First-principles data

Calculations on the (100) face of Ta₅Au in Cmmm, No. 65 (film thickness 5.1 Å) with MS-B86bl (remark: doubtful: it includes the strain energy of another functional's geometry) yield a surface energy of 2.70 J/m2.